Q: What does r2SCAN+rVV10 give for the reaction B-N + H2O → B-OH + H-N of one molecule with one B-N bond in amorphous SiBCN with 8% H (modelled as Si28B24N54C8H10) (at one 1.46 Å bond picked for a low transition state, with the attacked B bonded to 2 N and 1 C, and the leaving N to 1 B and 2 Si at angles of 109° and 114° to the bond, before the molecule comes) (remark: the glass is a bond-switching model)?
A: The Bader charge of the attacked B is 2.12 e and the Bader charge of the leaving N is -2.32 e.

Q: What does rev-vdW-DF2 give for the reaction MoH(NH3)Cp2* → MoH(NH2)Cp2* + H* on Mo/N-terminated β-Mo2N(001)?
A: The N-H distance in the transition state (breaking bond) is 1.30 Å, the magnitude of the transition state's imaginary frequency (rigid slab) is 1028 cm-1, the net Bader charge on the adsorbate in the transition state is -0.98 e and the zero-point correction to the forward barrier is -0.03 eV.

Q: What does HSE06 on r2SCAN geometries give for an O atom (bonded to 1 In, 1 Ga and 1 Zn at 1.85 to 2.07 Å) in a-InGaZnO4 cooled at a rate of 270 × 10¹² K/s (melt-quench model no. 5, without defects) (remark: such values missed their lab check; a learned potential made the glass)?
A: The quadrupole coupling C_Q of ¹⁷O is 4.62 MHz.

Q: What does scalar-relativistic r2SCAN give for the K + Mn system (two neutral atoms in free space) (lowest-energy state found, separate α and β spatial orbitals)?
A: The expectation value of S² (0.5 Å apart) is 0.00, the expectation value of S² (0.6 Å apart) is 0.00, the expectation value of S² (0.7 Å apart) is 0.00, the expectation value of S² (0.8 Å apart) is 0.00, the expectation value of S² (0.9 Å apart) is 0.00 and the expectation value of S² (1 Å apart) is 2.00.